DFT results

Formula	Symmetry	System	Functional	Remark	Result
Al6Te2Se3S	P3m1	+2% biaxial strain in the (0001) plane, other dimensions held	HSEsol	-	me* 0.44 m0
Be₂BO₃H	R3̄c, rhombohedral	ε_biax = +3% in the (0001) plane	r2SCAN meta-GGA	-	calculated bandgap 6.5 eV
MnNiSeS	Pmm2, orthorhombic	+1% [010] uniaxial strain	HSE06 hybrid DFT	-	density of states N(E) averaged over approximately EF ± 0.2 eV 0.243 states/eV per atom; average vF 6.963 10⁵ m/s
Ta-Mo-Co compound TaMoCo₆	I4mm, tetragonal	-	PBEsol+SOC	-	density of states N(E) averaged over approximately EF ± 0.2 eV 1.127 states/eV per atom
MnHg3Se4	P-43m	spins alternating (001) planes	DFT (PBEsol)	-	density 7.339 g/cm³; mean nearest-neighbour distance 2.547 angstrom
Ta-Nb compound Ta₅Nb₂	I4/mmm, tetragonal	ε_biax = -3% in the (001) plane	DFT (PBEsol)	-	calculated bandgap 0.0 eV
BaPdS₂ (barium palladium sulfide)	Cmcm, orthorhombic	ε_biax = -1% in the (001) plane	TASK	doubtful	hole effective mass (harmonic mean over directions) 1.333 m0
FeSnAl	I4mm	-	PBEsol+DMFT	-	largest long-lived d-shell local moment in the paramagnetic state 0.869 μ_B; maximum instantaneous local moment of a d shell 1.831 μ_B; effective mass enhancement 2.827